First-principles data

gas-phase dissociative ionization e⁻ + InMe(OH)2 → In(OH)2⁺ + CH3 + 2 e⁻; r2SCAN-D4//ωB97X-D3(BJ) (remark: not checked against measurements); thermochemical threshold energy at 0 K: 10.14 eV
dinickel silicide (space group Pnma, orthorhombic), Ti-for-Si substitution; PBEsol + defect scattering theory (remark: not checked against measurements); residual resistivity in the dilute limit (averaged over directions): 20.4 μΩ cm per at.%
gaseous ZrCl3(OPh)⁻, doublet, anion of: trichloro(phenoxo)zirconium; ωB97X-D3(BJ); zero-point energy: 2.661 eV
Hf0.5Zr0.5O2 (orthorhombic) between two W(001) contacts, O atom (bonded to 1 W at 1.96 Å and 2 Zr at 2.07 to 2.14 Å; 1.9 Å into the orthorhombic Hf0.5Zr0.5O2 from the electrode's outer plane that the polarization points away from) in a stack; r2SCAN ΔSCF (remark: atoms' shifts narrowly missed their lab check; one small model of the interface; the shift's zero is unsure by a few tenths of an eV); core-level O 1s binding-energy shift (relative to the mean line 3 to 5.5 Å from the metal in the orthorhombic Hf0.5Zr0.5O2): -0.43 eV
low-density non-crystalline InGaZnO4 (mass density 5.53 g/cm³), O atom (bonded to 2 In, 1 Ga and 1 Zn; 2.96 Å from the defect) at interstitial H (charge -1; as H on metal; nearest metals In at 1.9 Å, In at 2.3 Å, Ga at 3.2 Å, In at 3.2 Å and In at 3.3 Å); HSE06 on r2SCAN geometries (remark: such values missed their lab check; a learned potential made the glass; usually not the lowest form at this charge); quadrupole coupling C_Q of ¹⁷O: -2.25 MHz
Hf2Al3 (space group Fdd2, orthorhombic), crystal structure from r2SCAN, cell edges c, a, b in order of increasing length; PBEsol + Boltzmann transport with a constant mean free path (remark: the same calculation in r2SCAN missed its lab check); apparent carrier density from the size of the mean Hall coefficient at 295 K: 1.35 ×10²² cm⁻³; Hall mobility at 295 K per nm of mean free path: 2.47 cm²/(V s)
amorphous SiO2 containing one OH for every six silicon atoms (simulated as Si36O75H6), reaction Si-OH + HF → Si-F + H2O of one molecule with one Si-OH bond, at one 1.62 Å bond picked for a low transition state, with the attacked Si bonded to 4 O, and the leaving O to 1 H and 1 Si at an angle of 122° to the bond, before the molecule comes; r2SCAN+rVV10 (remark: the glass is a bond-switching model); Bader charge of the attacked Si: 3.26 e; Bader charge of the leaving O: -1.47 e
formation of the ReO2F⁺/F⁻ ion pair in electron collisions with free ReO2F2 molecules; ωB97M-V//ωB97X-D3(BJ) (remark: not checked against measurements); thermochemical threshold energy at 0 K: 11.14 eV
Co segregated at the fcc Cu Σ5 (310)[001] symmetric tilt GB, replacing Cu, 2.47 solute atoms per nm²; r2SCAN + Landauer transport (remark: this method missed its lab check on pure metals' clean boundaries; the functionals differ widely on the added resistance; what a magnetic solute adds depends strongly on the functional; may not be converged); specific resistance added to the clean boundary's: 0.006 fΩ m²; specific resistance: 0.159 fΩ m²; mean electron reflection probability: 15.4 %; Landauer conductance per area: 0.9681 ×10¹⁵ S/m²
SiH2 adsorbate on the clean (0001) surface of cobalt, not dissociated, surface concentration 1.19E14 cm-2; r2SCAN+rVV10 (remark: this method missed its lab check); adsorption energy (negative if bound): -4.09 eV
gas-phase dissociation GaH2(NMe2)⁻ → GaH(NMe2)⁻ + H; ωB97M-V//ωB97X-D3(BJ) (remark: not checked against measurements; the ion is at best metastable); dissociation energy at 0 K: 2.08 eV
gas-phase reaction Si(CH3)2(N(CH3)2)2 + Si(OCH3)(OSiH3)3 → Si(CH3)2(N(CH3)2)(OSi(OSiH3)3) + N(CH3)3, second reactant: a molecular model of a methoxy group; surface modeled: silica; PBE0-D3(BJ)//ωB97X-D3(BJ) (remark: not checked against measurements); reaction enthalpy at 298 K: -118.9 kJ/mol
aqueous oxidation of the Si-Si bond of SiH-Si across the dimer of a nine-atom cage cut from Si(100) and capped with H (a cluster model of silicon) by HO2⁻, 1 M etchant, 3 extra explicit solvent waters, competing path to the lowest found, oxidation in multiple steps; ωB97M-V/C-PCM//B3LYP-D4 (remark: this method missed its lab check); Gibbs energy barrier at 25 °C (largest rise from the reactants or any minimum reached first): 40.6 kJ/mol
neon–rubidium neutral-atom pair in isolation, lowest electronic state found, classical scattering, repulsive part of the potential, vs. center-of-mass energy; scalar-relativistic PBE0 (remark: not checked against measurements); momentum-transfer cross section (at 100 eV): 3.12 Å²; momentum-transfer cross section (at 300 eV): 1.77 Å²; momentum-transfer cross section (at 1000 eV): 0.870 Å²; momentum-transfer cross section (at 3000 eV): 0.390 Å²
clean α-Al2O3(0001) surface with an adsorbed W_2 cluster, best structure from the search, no reaction with the substrate; r2SCAN+rVV10 (remark: this method missed its lab check); binding energy per atom against isolated adatoms (positive if bound): 1.46 eV; energy to detach one atom as an isolated adatom: 2.92 eV; energy per atom relative to the bulk metal: 4.65 eV; binding energy per atom against free atoms (positive if bound): 3.70 eV
aqueous-phase Si–H hydrolysis of SiHF2-H by H2O, +3 explicit H2O, pure H2O, associative; r2SCAN-D4/SMD//B3LYP-D4 (remark: this method missed its lab check; a structure keeps a stray imaginary mode); Gibbs energy of the intermediate relative to the separated reactants (adduct, 25 °C): 14.0 kJ/mol
gas-phase dissociative ionization e⁻ + YCl2(OiPr) → YCl(OiPr)⁺ + Cl + 2 e⁻; r2SCAN-D4//ωB97X-D3(BJ) (remark: not checked against measurements); thermochemical threshold energy at 0 K: 11.11 eV
fluorite-type nickel disilicide, vanadium-for-Ni substitution; RPBE (remark: not checked against measurements); isotropic principal value of the elastic dipole (positive if it expands the crystal): 3.2 eV
loss of one H atom from adsorbed CH3CH2CH to the Co/Si-terminated CoSi(100) surface, leaving CH3CH2C* and H*; rev-vdW-DF2 (remark: this method missed its lab check); activation barrier from the adsorbed reactant: 0.66 eV
β-Si3N4(0001) bearing 6.0 NH2 groups and 6.0 NH groups per nm², reaction N-GaMe2* + NH3 → N-GaMe(NH2)* + CH4 (co-reactant's ligand exchange; following N-H* + GaMe3 → N-GaMe2* + CH4; the grafted Ga is bonded to one N and one NH2 of the surface), 1.50 nm² supercell; HSE06-D3(BJ)//r2SCAN+rVV10 (remark: r2SCAN+rVV10 missed its lab check on barriers); activation barrier (from the adsorbed state): 1.69 eV; transition-state energy (relative to the separated reactants): 1.23 eV; reverse barrier (from an intermediate): 2.00 eV
niobium–xenon neutral-atom pair in isolation, lowest-energy electronic solution found, vs. two non-interacting atoms; scalar-relativistic ωB97M-V (remark: not checked against measurements); interaction energy (0.35 Å apart): 8520.6 eV; interaction energy (0.4 Å apart): 5858.0 eV; interaction energy (0.45 Å apart): 4215.9 eV; interaction energy (0.5 Å apart): 3139.9 eV; interaction energy (0.6 Å apart): 1811.5 eV; interaction energy (0.7 Å apart): 1056.6 eV
LaIrP (space group I41md), r2SCAN structure; LAK; product ρλ of resistivity and mean free path (constant mean free path, along a): 17.6 ×10⁻¹⁶ Ω m²; product ρλ of resistivity and mean free path (constant mean free path, along c): 25.2 ×10⁻¹⁶ Ω m²; product ρλ of resistivity and mean free path (constant mean free path, from the conductivity's mean over directions): 19.6 ×10⁻¹⁶ Ω m²
non-crystalline SiC hydrogenated to 42 at.% H (cell formula Si40C44H60), one N2 molecule, closest guest–host pair N···H at 2.06 Å, in one cell's bottleneck centred 1.63 Å from the nearest atom of the glass without the guest; r2SCAN on r2SCAN+rVV10 geometries (remark: not checked against measurements; the glass is a bond-switching model; the top is approximate, as no saddle converged); barrier to permeation (highest point of the easiest path through the glass, relative to the free gas): 1.45 eV; barrier to diffusion (highest point of the easiest path through the glass, relative to the lowest site): 1.18 eV
the fcc Cu(111) / 7 atomic planes of hcp Ti(0001) / fcc Cu(111) junction, listed from the bottom up, matched at 4:3:4 surface cells, strained by up to 0.4%, each crystal's close-packed rows turned from the last one's by 30° then 30°, the two leads twinned; r2SCAN + Landauer transport (remark: this method missed its lab check on sharp joins of pure metals; an idealized interface); specific resistance: 6.77 fΩ m²; mean electron reflection probability: 88.3 %; Landauer conductance per area: 0.1305 ×10¹⁵ S/m²
breakup of surface-bound HCO into an adsorbed CO fragment and one hydrogen adatom on the scandium/silicon-terminated (010) face of ScSi (c the shortest axis, b the longest); harmonic transition-state theory on optB88-vdW//rev-vdW-DF2 (remark: the same calculation in rev-vdW-DF2 missed its lab check on barriers; the program warned about an electronic state); log10 of the forward rate constant in s⁻¹ (200 °C): 7.5; log10 of the forward rate constant in s⁻¹ (300 °C): 8.6; log10 of the forward rate constant in s⁻¹ (400 °C): 9.4; log10 of the backward rate constant in s⁻¹ (300 °C, per site at unit coverages): 7.2
reaction Rh(acac)(cod)* → Rh(cyclo[CH2CH2CHCHCH2CHCHCH])(acac)* + H* on Rh(111) precovered with 3.8 NH per nm², 1.57 nm² cell, acac: acetylacetonate, cod: 1,5-cyclooctadiene; harmonic transition-state theory on r2SCAN+rVV10//rev-vdW-DF2 (remark: the same calculation in rev-vdW-DF2 missed its lab check on clean surfaces' barriers; the slab's lower magnetic state isn't used; may be too fast, as any rise to the separated fragments isn't counted); log10 of the forward rate constant in s⁻¹ (200 °C): 5.5; log10 of the forward rate constant in s⁻¹ (300 °C): 6.8; log10 of the forward rate constant in s⁻¹ (400 °C): 7.7
chromium–cobalt neutral-atom pair in isolation, lowest-energy electronic solution found, vs. two non-interacting atoms; scalar-relativistic r2SCAN (remark: not checked against measurements; r2SCAN's free Co atom has a configuration that isn't the lowest in CCSD(T)); interaction energy (0.8 Å apart): 169.4 eV; interaction energy (0.9 Å apart): 98.26 eV; interaction energy (1 Å apart): 56.47 eV; interaction energy (1.1 Å apart): 31.69 eV; interaction energy (1.2 Å apart): 17.35 eV; interaction energy (1.3 Å apart): 9.376 eV
L12 VIr3; DFT (PBEsol) (remark: not checked against measurements); electron-phonon coupling constant λ: 0.276; transport electron-phonon coupling constant λ_tr: 0.296; logarithmic average phonon energy ω_log: 19.3 meV
Mo(NH)(PF3) on Mo/N-terminated β-Mo2N(001); optB88-vdW//rev-vdW-DF2 (remark: the same calculation in rev-vdW-DF2 missed its lab check; some starts fell apart, so it may be short-lived); formation energy (against Mo(s), HF(g), PH3(g), NH3(g) and H2(g)): -2.58 eV
IrSi (space group Pnma), interstitial C, most stable site, C next to 3 Ir and 2 Si; r2SCAN meta-GGA; shortest C-Ir distance: 1.94 Å; shortest C-Si distance: 1.95 Å; distance of C from the nearest ideal Si site: 1.61 Å
formation of the InH⁺/O⁻ ion pair in electron collisions with free In(O)H molecules; PBE0-D3(BJ)//ωB97X-D3(BJ) (remark: not checked against measurements); thermochemical threshold energy at 0 K: 9.80 eV
aqueous cleavage of the Ge-O bond of GeH(GeH3)2-OH (a cluster model of germanium) by F⁻, 3 additional explicit water molecules, 1 M etchant, associative mechanism; ωB97M-V/SMD//B3LYP-D4 (remark: this method missed its lab check; no saddle was found, so a constrained structure stands in for it); electronic energy of the first transition state relative to the separated reactants (Ge-F forms): -2.6 kJ/mol; electronic energy of the third transition state relative to the separated reactants (Ge-O breaks): 27.1 kJ/mol